Calculations on silicon dangling bond with two Si neighbors and one O neighbor, near the interface of a HfO2/SiO2 bilayer on Si(001) (0.5 Å into the Si from interface 4, the lower (001) face of Si against SiO2, total charge +1, reaction: Si-H + H on an anion → bare Si + H2) with HSE06 hybrid DFT (remark: one path at one site in one model; the reactants have a lower arrangement; this method missed its lab check) yield an initial-state energy relative to the isolated neutral dangling bond, gas-phase H2 and a hole at the Si valence-band maximum of -0.69 eV.